Computed values

Compound  Space group  Method  Shear modulus (Hill average) [GPa]  Young's modulus (Hill average) [GPa]  Highest zone-centre vibration of the computed cell [cm⁻¹]  Energy of mixing from Cd4SSeTe2 and Hg4SSeTe2 in the P-42m structure [meV/atom]  Poisson's ratio (Hill average)  Longitudinal speed of sound in a polycrystal [km/s]
Hg2Cd2SSeTe2  Cmm2  DFT-PBEsol  13.54  37.10  247.0  3.744  0.370  3.111